Simulation summary

r2SCAN+rVV10 run on Q³ α-cristobalite SiO2(101) surface (4.9 SiOH nm⁻²), gain peak (mostly the wag of CH2 bonded to C and Mo) in the infrared difference spectrum (after less before, reacting groups only, field normal to the surface, 20 cm-1 line width) of the step O-MoCl4* + AlEt3 → O-MoEtCl3* + AlEt2Cl (earlier: MoCl5 binds at O-H and loses Cl as HCl), lateral cell size 1.6 nm² (remark: such values missed their lab check in r2SCAN+rVV10; the product may have lower forms) finished: harmonic wavenumber = 1167 cm-1